Within r2SCAN with half a core hole, an O atom (neighbours Ga at 1.82 Å (which has 4 O), In at 2.12 Å (6 O), In at 2.19 Å (5 O)) in amorphous oxide with a metal composition of In:Ga:Zn = 1:2:1 (quenched sample no. 8, free of defects, convolved with a 1 eV broadening function, energies calibrated on the observed peak of ZnO) (remark: not checked against measurements; a learned potential made the glass) is found to have an O K-edge σ_abs at peak 1 of 3 of 0.90 Mb, a maximum cross-section σ_max of O K-edge absorption peak 2 of 3 of 1.09 Mb and a σ_abs at the 3rd of 3 O K-edge peaks of 0.45 Mb.
An O atom (of a hydroxyl; neighbours In at 2.09 Å (which has 5 O), In at 2.28 Å (6 O), In at 2.41 Å (6 O); H at 0.972 Å; 0.97 Å from the defect) at interstitial H (charge +1; as a hydroxyl; nearest metals In at 2.5 Å, In at 2.5 Å, In at 2.8 Å, In at 3.0 Å and In at 3.3 Å) in amorphous oxide with a metal composition of In:Ga:Zn = 4:1:1 (1 eV broadening, energies calibrated against the measured ZnO peak) was studied in LAK with a full core hole on r2SCAN geometries (remark: not checked against measurements; a learned potential made the glass), where its O K-edge σ_abs at peak 1 of 2 equals 1.45 Mb and its maximum cross-section σ_max of O K-edge absorption peak 2 of 2 equals 0.70 Mb.
An O atom (neighbours Ga at 1.83 Å (which has 4 O), In at 2.10 Å (5 O), In at 2.26 Å (5 O)) in a-InGaO (In:Ga = 1:2) (quenched sample no. 4, free of defects, convolved with a 1 eV broadening function, energies calibrated on the observed peak of ZnO) was studied in r2SCAN with half a core hole (remark: not checked against measurements; a learned potential made the glass), where its O K-edge σ_abs at peak 1 of 3 equals 1.28 Mb, its maximum cross-section σ_max of O K-edge absorption peak 2 of 3 equals 1.28 Mb and its σ_abs at the 3rd of 3 O K-edge peaks equals 0.50 Mb.
An O atom (neighbours Ga at 1.82 Å (which has 4 O), In at 2.17 Å (6 O), Ga at 2.24 Å (5 O); 3.92 Å from the defect) at an O vacancy (charge +2; the missing O was bonded to 2 Ga and 1 Zn; nearest metals Ga at 2.2 Å, Zn at 2.5 Å, Ga at 2.9 Å, Ga at 3.0 Å and Ga at 3.2 Å) in amorphous In-Ga-Zn oxide (In:Ga:Zn = 1:4:1) (1 eV broadening, energy scale calibrated to ZnO's measured peak) was studied in r2SCAN with half a core hole (remark: not checked against measurements; a learned potential made the glass; includes a lasting rearrangement of the glass), where its O K-edge σ_abs at peak 1 of 4 equals 0.66 Mb, its maximum cross-section σ_max of O K-edge absorption peak 2 of 4 equals 0.80 Mb, its σ_abs at the 3rd of 4 O K-edge peaks equals 1.24 Mb and its oxygen K-edge X-ray absorption cross section at peak 4 of 4 equals 0.47 Mb.
An O atom (of a hydroxyl; neighbours Ga at 1.94 Å (which has 5 O), In at 2.31 Å (6 O); H at 0.968 Å; 0.97 Å from the defect) at interstitial H (charge +1; as a hydroxyl; nearest metals Ga at 2.4 Å, Ga at 2.6 Å, In at 2.8 Å, In at 3.1 Å and Zn at 3.3 Å) in low-density non-crystalline InGaZnO4 (mass density 5.24 g/cm³) (1 eV broadening, energies calibrated against the measured ZnO peak) was studied in r2SCAN with half a core hole (remark: not checked against measurements; a learned potential made the glass; includes a lasting rearrangement of the glass), where its O K-edge σ_abs at peak 1 of 4 equals 1.00 Mb, its maximum cross-section σ_max of O K-edge absorption peak 2 of 4 equals 1.01 Mb, its σ_abs at the 3rd of 4 O K-edge peaks equals 1.11 Mb and its oxygen K-edge X-ray absorption cross section at peak 4 of 4 equals 0.49 Mb.
An O atom (neighbours Zn at 1.92 Å (which has 4 O), Zn at 1.92 Å (4 O), Zn at 2.01 Å (4 O), Zn at 2.20 Å (4 O)) in amorphous In-Zn oxide (In:Zn = 1:2) (defect-free, quenched sample 3, 1 eV broadening, energy scale calibrated to ZnO's measured peak) was studied in r2SCAN with a full core hole (remark: not checked against measurements; a learned potential made the glass), where its O K-edge XANES peak cross-section (only peak) equals 1.31 Mb.
An O atom (neighbours Ga at 1.77 Å (which has 4 O), Ga at 1.78 Å (4 O); 2.84 Å from the defect) at an O vacancy (charge +2; the missing O was bonded to 3 Ga; nearest metals Ga at 2.2 Å, Ga at 2.4 Å, Ga at 2.5 Å, Ga at 2.5 Å and Ga at 2.8 Å) in a-GaZnO (Ga:Zn = 5:1) (1 eV broadening, energies calibrated against the measured ZnO peak) was studied in r2SCAN with a full core hole (remark: not checked against measurements; a learned potential made the glass; includes a lasting rearrangement of the glass), where its O K-edge σ_abs at peak 1 of 5 equals 0.90 Mb, its maximum cross-section σ_max of O K-edge absorption peak 2 of 5 equals 1.02 Mb, its σ_abs at the 3rd of 5 O K-edge peaks equals 0.49 Mb, its oxygen K-edge X-ray absorption cross section at peak 4 of 5 equals 0.45 Mb and its oxygen K-edge X-ray absorption cross section at peak 5 of 5 equals 0.39 Mb.
Within r2SCAN with half a core hole, an O atom (neighbours Zn at 1.88 Å (which has 3 O), Ga at 1.94 Å (4 O), Zn at 2.04 Å (4 O), Zn at 2.22 Å (4 O); 2.75 Å from the defect) at an O vacancy (charge +2; the missing O was bonded to 4 Zn; nearest metals Zn at 2.1 Å, Zn at 2.6 Å, Zn at 2.8 Å, Zn at 2.9 Å and Ga at 3.5 Å) in amorphous oxide with a metal composition of In:Ga:Zn = 1:3:6 (1 eV broadening, energies calibrated against the measured ZnO peak) (remark: not checked against measurements; a learned potential made the glass) is found to have an O K-edge σ_abs at peak 1 of 3 of 1.18 Mb, a maximum cross-section σ_max of O K-edge absorption peak 2 of 3 of 1.19 Mb and a σ_abs at the 3rd of 3 O K-edge peaks of 0.61 Mb.
An O atom (neighbours Ga at 1.83 Å (which has 5 O), Ga at 1.89 Å (4 O), Ga at 1.99 Å (6 O)) in a-InGaO (In:Ga = 1:5) (quenched sample no. 2, free of defects, convolved with a 1 eV broadening function, energies calibrated on the observed peak of ZnO) was studied in r2SCAN with a full core hole (remark: not checked against measurements; a learned potential made the glass), where its O K-edge σ_abs at peak 1 of 3 equals 1.32 Mb, its maximum cross-section σ_max of O K-edge absorption peak 2 of 3 equals 0.78 Mb and its σ_abs at the 3rd of 3 O K-edge peaks equals 0.45 Mb.
An O atom (neighbours Ga at 1.82 Å (which has 4 O), Zn at 1.99 Å (4 O), Zn at 2.07 Å (4 O), Zn at 2.10 Å (4 O)) in a-GaZnO (Ga:Zn = 1:5) (quenched sample no. 5, free of defects, convolved with a 1 eV broadening function, energies calibrated on the observed peak of ZnO) was studied in LAK with a full core hole on r2SCAN geometries (remark: not checked against measurements; a learned potential made the glass), where its O K-edge σ_abs at peak 1 of 3 equals 1.40 Mb, its maximum cross-section σ_max of O K-edge absorption peak 2 of 3 equals 0.79 Mb and its σ_abs at the 3rd of 3 O K-edge peaks equals 0.44 Mb.
An O atom (neighbours Zn at 1.97 Å (which has 4 O), Zn at 2.00 Å (4 O), Zn at 2.03 Å (4 O), Zn at 2.15 Å (4 O); 2.53 Å from the defect) at an O vacancy (charge +2; the missing O was bonded to 4 Zn; nearest metals Zn at 2.2 Å, Zn at 2.4 Å, Zn at 2.5 Å, Zn at 2.8 Å and Zn at 3.5 Å) in a-InZnO (In:Zn = 1:3) (1 eV broadening, energies calibrated against the measured ZnO peak) was studied in r2SCAN with half a core hole (remark: not checked against measurements; a learned potential made the glass), where its O K-edge σ_abs at peak 1 of 2 equals 1.29 Mb and its maximum cross-section σ_max of O K-edge absorption peak 2 of 2 equals 0.56 Mb.
Within r2SCAN with a full core hole, an O atom (neighbours In at 2.09 Å (which has 5 O), In at 2.17 Å (6 O), In at 2.28 Å (6 O), In at 2.42 Å (6 O)) in amorphous oxide with a metal composition of In:Ga:Zn = 3:2:1 (quenched sample no. 1, free of defects, convolved with a 1 eV broadening function, energies calibrated on the observed peak of ZnO) (remark: not checked against measurements; a learned potential made the glass) is found to have an O K-edge σ_abs at peak 1 of 3 of 1.12 Mb, a maximum cross-section σ_max of O K-edge absorption peak 2 of 3 of 0.90 Mb and a σ_abs at the 3rd of 3 O K-edge peaks of 0.37 Mb.
Within LAK with a full core hole on r2SCAN geometries, an O atom (of a hydroxyl; neighbours In at 2.15 Å (which has 5 O), In at 2.23 Å (5 O), In at 2.44 Å (6 O); H at 0.983 Å; 0.98 Å from the defect) at interstitial H (charge +1; as a hydroxyl; nearest metals In at 2.6 Å, In at 2.8 Å, In at 2.9 Å, In at 2.9 Å and In at 3.1 Å) in a-InZnO (In:Zn = 5:1) (1 eV broadening, energies calibrated against the measured ZnO peak) (remark: not checked against measurements; a learned potential made the glass) is found to have an O K-edge σ_abs at peak 1 of 3 of 1.08 Mb, a maximum cross-section σ_max of O K-edge absorption peak 2 of 3 of 1.35 Mb and a σ_abs at the 3rd of 3 O K-edge peaks of 0.42 Mb.
Within LAK with a full core hole on r2SCAN geometries, an O atom (of a hydroxyl; neighbours In at 2.11 Å (which has 5 O), In at 2.28 Å (6 O); H at 0.994 Å; 0.99 Å from the defect) at interstitial H (charge +1; as a hydroxyl; nearest metals Zn at 2.5 Å, In at 2.6 Å, In at 2.6 Å, Zn at 2.7 Å and In at 2.8 Å) in a-InZnO (In:Zn = 2:1) (1 eV broadening, energies calibrated against the measured ZnO peak) (remark: not checked against measurements; a learned potential made the glass) is found to have an O K-edge σ_abs at peak 1 of 2 of 0.64 Mb and a maximum cross-section σ_max of O K-edge absorption peak 2 of 2 of 1.60 Mb.
An O atom (neighbours Ga at 1.83 Å (which has 4 O), Ga at 1.87 Å (4 O), Ga at 2.04 Å (5 O)) in amorphous Ga-Zn oxide (Ga:Zn = 2:1) (defect-free, quenched sample 1, 1 eV broadening, energy scale calibrated to ZnO's measured peak) was studied in LAK with a full core hole on r2SCAN geometries (remark: not checked against measurements; a learned potential made the glass), where its O K-edge σ_abs at peak 1 of 2 equals 0.88 Mb and its maximum cross-section σ_max of O K-edge absorption peak 2 of 2 equals 0.98 Mb.
An O atom (neighbours Ga at 1.84 Å (which has 4 O), Ga at 1.84 Å (4 O), Zn at 1.96 Å (4 O)) in a-GaZnO (Ga:Zn = 1:2) (quenched sample no. 1, free of defects, convolved with a 1 eV broadening function, energies calibrated on the observed peak of ZnO) was studied in r2SCAN with half a core hole (remark: not checked against measurements; a learned potential made the glass), where its O K-edge XANES peak cross-section (only peak) equals 1.38 Mb.
Within LAK with a full core hole on r2SCAN geometries, an O atom (neighbours Zn at 2.01 Å (which has 5 O), Zn at 2.02 Å (4 O), Zn at 2.12 Å (4 O), In at 2.21 Å (5 O)) in amorphous oxide with a metal composition of In:Ga:Zn = 5:1:6 (quenched sample no. 7, free of defects, convolved with a 1 eV broadening function, energies calibrated on the observed peak of ZnO) (remark: not checked against measurements; a learned potential made the glass) is found to have an O K-edge σ_abs at peak 1 of 2 of 0.95 Mb and a maximum cross-section σ_max of O K-edge absorption peak 2 of 2 of 0.76 Mb.
Within r2SCAN with half a core hole, an O atom (neighbours In at 2.09 Å (which has 5 O), In at 2.13 Å (4 O), In at 2.29 Å (6 O), In at 2.30 Å (6 O); 2.55 Å from the defect) at an O vacancy (charge +2; the missing O was bonded to 3 In; nearest metals In at 2.2 Å, In at 2.5 Å, Ga at 2.7 Å, Zn at 2.7 Å and Zn at 2.8 Å) in amorphous oxide with a metal composition of In:Ga:Zn = 2:1:1 (1 eV broadening, energies calibrated against the measured ZnO peak) (remark: not checked against measurements; a learned potential made the glass; includes a lasting rearrangement of the glass) is found to have an O K-edge σ_abs at peak 1 of 2 of 1.10 Mb and a maximum cross-section σ_max of O K-edge absorption peak 2 of 2 of 0.85 Mb.